DFT results

| Compound | Symmetry | System | Method | Remark | Result |
|---|---|---|---|---|---|
| S substituting for one Mo atom at a depth of 0.6 Å in Si-terminated Mo3Si(110) | - | structural relaxation displaces sulfur from the site | RPBE on rescaled rev-vdW-DF2 geometries | the same calculation in rev-vdW-DF2 missed its lab check on pure metals; metastable, as the impurity lies lower away from the site | E_sub (S from H2S(g) − H2(g), Mo to Mo(s)) 1.38 eV; segregation energy ΔE_seg referenced to a like site 4.1 Å beneath the surface (negative values favour this site) -0.80 eV |
| wet-etch step in which aqueous OH⁻ breaks the Si-H bond of the silicon model cluster SiH(SiH3)2-H | - | 1 M etchant, 2 more waters treated explicitly, associative channel | ωB97M-V/C-PCM//B3LYP-D4 | this method missed its lab check; no saddle was found, so a constrained structure stands in for it | ΔG(isolated reactants → transition state 2) for cleavage of the Si–H bond at 25 °C 49.9 kJ mol⁻¹ |
| CuPd | Pm-3m | antiphase boundary on (110), with a shift of 1/2[1-11], after sliding sideways from the ideal structure | LDA on r2SCAN geometries | the same calculation in r2SCAN missed its lab check | fault energy per unit area 146 mJ/m² |
| quartz (silicon(IV) oxide) | No. 154 | Mg_{Si}-H_{i} pair, charge 0, spin 1/2, about C1 symmetry, nucleus: O with 2 Si at 1.61 to 1.62 Å, 5.06 Å from the atom with the most spin | HSE | - | p-orbital spin population in the atom's PAW sphere 0.029 electrons |
| amorphous InGaZnO4 (a-InGaZnO4) | - | O atom (bonded to 1 In, 1 Ga and 1 Zn; 2.78 Å from the defect) at interstitial H (charge +1; as a hydroxyl; nearest metals Zn at 2.5 Å, Zn at 2.5 Å, In at 2.6 Å, Zn at 2.7 Å and Ga at 3.1 Å) | HSE06 on r2SCAN geometries | such values missed their lab check; a learned potential made the glass; includes a lasting rearrangement of the glass | NQCC C_Q for ¹⁷O 4.98 MHz |
| clean Si(001)-(2×1) surface, εxx = εyy = −3.0% | - | reaction Ge2H6(g) → GeH3* + GeH3* (dissociative adsorption; the two halves go to facing atoms of two dimer rows) at whichever two nearby dimer atoms give the lowest path (bare Si and bare Si), surface cell area 2.22 nm² | r2SCAN+rVV10 | - | distance between Ge and Si at the transition state, the shorter of two bonds the reaction forms 2.81 Å; TS bond distance Ge-Si, longer of the two bonds formed in the reaction 3.00 Å; transition-state interatomic distance of the Ge–Ge bond broken in the reaction 2.58 Å; minimum possible magnitude of the imaginary frequency at the saddle point 119 cm-1 |
| wurtzite AlN with 4.17% B on the cation sublattice | - | (0001) film, in-plane biaxial strain -1%, a single quasi-random Al46B2N48 configuration | r2SCAN+rVV10 | not checked against measurements | clamped static relative permittivity perpendicular to the c axis 7.80; static relative permittivity εr along c at constant strain 9.17 |
| gas-phase dissociation GaMe(SiMe3)⁺ → Ga(SiMe3)⁺ + CH3 | - | - | ωB97M-V//ωB97X-D3(BJ) | not checked against measurements | dissociation energy D_0 2.86 eV |
| adlayer of CH3C on the Si termination of C54-structured TiSi2(111) | - | 1.36 nm² surface supercell | optB88-vdW//rev-vdW-DF2 | not checked against measurements; the surface itself rearranges; lies above a mixture of thinner and denser layers in rev-vdW-DF2 | mean energy of formation per adsorbate from CH4(g) and H2(g) at 5.9 per nm² 1.91 eV |
| pristine rhodium (111) substrate | - | C atom (in C2H5Zn; bonded to 2 H, C and Zn) of reacted ZnEt2 (split into C2H5Zn (on Rh) and C2H5 (on Rh)), surface coverage 1.01 nm⁻² | PBEsol ΔSCF on r2SCAN+rVV10 geometries | not checked against measurements; other products may be lower; a charge-transfer final state, so the main line may lie higher | core-level C 1s binding-energy shift (relative to C bonded to 2 H, C and Zn in gaseous ZnEt2, after adding the adsorbate-free surface's work function) -1.21 eV |
| cleavage of the In–N bond by HF in water for the In(OH)F(H2O)-NHIn(OH)2(H2O) cluster model of InN | - | with 3 extra explicit water molecules and 1 M etchant, route where the new group first attaches to the metal | ωB97M-V/SMD//B3LYP-D4 | this method missed its lab check; includes the metal's uptake of water; the metal may hold too few waters; forms with a further bridge, which can be much lower, were left out | electronic energy change on forming the reactant complex from the isolated reactants -135.4 kJ mol⁻¹; electronic energy of the first transition state relative to the separated reactants (In-F forms and In-O breaks) -106.0 kJ/mol; electronic energy change from separated reactants to the intermediate in which the metal has gained a ligand other than water and the bond is still intact -146.2 kJ mol⁻¹; electronic energy ΔEel of the second TS (H transfer with rupture of the In–N bond) referenced to the infinitely separated reactants -80.8 kJ mol⁻¹; ΔEel(separated reactants → product complex) -142.3 kJ mol⁻¹ |
| wurtzite Zn0.67Mg0.33O with 8.33% Sr on the cation sublattice | - | relaxed lattice parameters and positions (zero stress), one Zn28Mg16Sr4O48 SQS, no configurational averaging | r2SCAN+rVV10 | - | mean atomic charge of Zn from Bader analysis 1.27 e; mean atomic charge of Mg from Bader analysis 1.73 e; mean atomic charge of Sr from Bader analysis 1.52 e; mean atomic charge of O from Bader analysis -1.45 e |